First-principles data

| Formula | Symmetry | System | Theory | Result |
|---|---|---|---|---|
| BaAl2S4 | No. 97 | temperature: 300 | DFT-PBEsol | lattice thermal conductivity in its best direction at 300 K by the Boltzmann equation in PBEsol 8.26 W/(m K); mean lattice thermal conductivity with one isotope of each element at 300 K by the Boltzmann equation in PBEsol 4.13 W/(m K); share of the heat-carrying phonons' scattering that is by four-phonon collisions at 300 K by the Boltzmann equation in PBEsol 9 %; free path beyond which half of the heat is carried at 300 K by the Boltzmann equation in PBEsol 14.0 nm |
| Cs4Te2Cl3 | No. 139 | - | r2SCAN+rVV10 | least plasma energy over polarisations 0.00 eV; share of sunlight that a flat surface absorbs 44 %; plasmonic quality −ε1/ε2 at 633 nm 3.33; reflectance at 633 nm 63 %; share of daylight that a film 10 nm thick passes 97 % |
| Cs2Rb2(N3)3Br | No. 201 | - | DFT-r2SCAN | density 3.34 g/cm³; energy above competing phases 18 meV/atom; cohesive energy 3.81 eV/atom |
| BaTeO3 | No. 11 | - | DFT-HSE06 | magnetic moment 0.00 μB/atom |
| Ca2BeI4Br2 | No. 8 | - | r2SCAN+rVV10 | computed band gap 3.92 eV |
| L12 ScRh3 | - | - | DFT-r2SCAN | computed band gap 0.00 eV |
| LiZn2BO4 | No. 62 | - | DFT-r2SCAN | hole mass in the heaviest direction 3.97 mₑ; holes' distance to the next band at their edge 0.05 eV; electrons' least distance to the next band, among the states near their edge 1.51 eV; holes' least distance to the next band, among the states near their edge 0.00 eV; distance from the electrons' edge to the other spin's 0.00 eV; distance from the holes' edge to the other spin's 0.00 eV |
| BaVO2(PO4) | C2 | - | DFT-r2SCAN | magnetic moment 0.00 μB/atom |
| MgP2H4 | Pna21 | - | DFT-PBEsol | volume 19.6 Å³/atom |
| Sn(NH3)Br2 | No. 8 | - | r2SCAN+rVV10 | density 3.73 g/cm³; energy above competing phases -13 meV/atom; cohesive energy 3.23 eV/atom |
| K2AuAs | No. 63 | gap: HSE06, wavelength: 589, thickness: 500 | r2SCAN+rVV10 with independent particles and HSE06's gap, at long wavelengths | long-wave refractive index by independent particles 2.68; long-wave birefringence by independent particles 0.633 |
| KAgBr2 | No. 123 | - | DFT-r2SCAN | density 4.33 g/cm³; energy above competing phases 93 meV/atom |